According to harmonic transition-state theory on optB88-vdW//rev-vdW-DF2, Ni(CH3CH(CH3)NC(CH2)NCH(CH3)CH3)* → Ni* + CH3CH(CH3)NC(CH2)NCH(CH3)CH3* on the Si-terminated NiSi2(111) surface (remark: the same calculation in rev-vdW-DF2 missed its lab check on barriers; no saddle was found on the path) has a log₁₀ of the forward rate constant k_f (s⁻¹) at 200 °C of 11.4, a log₁₀ of the forward rate constant k_f (s⁻¹) at 300 °C of 11.9, a log₁₀ of the forward rate constant k_f (s⁻¹) at 400 °C of 12.3 and a log10 k_b (s⁻¹ per site, unit coverages) at 300 °C of 10.4.